First-principles data

compound; symmetry; experiment; theory; result
CsV4S8; C2, No. 5; -; r2SCAN; "density-of-states mass of the electrons 3.77 mₑ; density-of-states mass of the holes 5.57 mₑ; electrons' least distance to the next band, among the states near their edge 0.06 eV; electron mass in the lightest direction 1.00 mₑ; distance from the electrons' edge to the other spin's 0.00 eV; electrons' distance to the next band at their edge 0.15 eV"
GaN; P4/nmm, No. 129; GaN (wurtzite, P63mc): electron mass = 0.2 m_e (300 K); r²SCAN+rVV10; "density-of-states mass of the electrons 0.42 mₑ; density-of-states mass of the holes 2.89 mₑ; electrons' least distance to the next band, among the states near their edge 0.48 eV; electron mass in the lightest direction 0.25 mₑ; electron mass in the heaviest direction 1.21 mₑ; distance from the electrons' edge to the other spin's 0.00 eV"